First-principles data

formula; case; functional; remark; result
hydrogen-terminated germanium (110) with one Ge-H bond per top-layer atom; etch step (*Ge)(*GeH)2GeBr + H2O(g) → (*Ge)(*GeH)GeBr(OH) + *GeH2 (H2O breaking the Ge-Ge chain bond), periodic slab with a lateral area of 1.36 nm²; r2SCAN+rVV10; -; "ZPE(TS) − ZPE(adsorbed reactant) -0.11 eV; ΔZPE (separated reactants → TS) -0.07 eV; zero-point energy correction to the adsorption energy prior to reaction 0.04 eV; ZPE correction to the reaction energy (separated reactants → product) 0.01 eV"
α-cristobalite SiO₂(101) at a surface fluorine density of 4.9 nm⁻²; ligand transfer F* + Sn(CH3)4 → CH3* + SnF(CH3)3, which hands CH3 to a top Si atom (originally bonded to 3 O and 1 F), lateral cell area of 1.63 nm²; r2SCAN+rVV10; -; "zero-point vibrational energy correction to the barrier from the adsorbed state -0.03 eV; ΔZPE of the transition state relative to the separated reactants -0.03 eV; ZPE correction to the adsorption energy before reaction 0.01 eV; ZPE correction to the reaction energy (separated reactants → separated products) 0.00 eV"
β-Si₃N₄(0001) functionalized with 6.0 NH₂ and 6.0 NH per square nanometer; "reaction N-SiH2Me* + NH3 → N-SiHMe(NH2)* + H2 (co-reactant's ligand exchange; following N-H* + SiH3Me → N-SiH2Me* + H2; the grafted Si is bonded to one NH of the surface), periodic cell with a 1.50 nm² cross section"; r2SCAN+rVV10; -; "ΔE_ZPE for the forward barrier from the adsorbed state -0.01 eV; ΔZPE (separated reactants → transition state) 0.07 eV; ZPE correction to the pre-reaction adsorption energy 0.08 eV; ZPE correction to the reaction energy from separated reactants to separated products -0.16 eV"
bare Si₀.₅Ge₀.₅(100) in the p(2×2) buckled-dimer reconstruction; etch step CH2F2(g) → CH2F (on 1 Ge) + F (on 1 Si) (CH2F2 breaking its C-F bond), periodic slab with a lateral area of 1.22 nm²; r2SCAN+rVV10; one random arrangement of the alloy; "ZPE(TS) − ZPE(adsorbed reactant) -0.03 eV; ΔZPE (separated reactants → TS) -0.02 eV; zero-point energy correction to the adsorption energy prior to reaction 0.01 eV; ZPE correction to the reaction energy (separated reactants → product) -0.01 eV"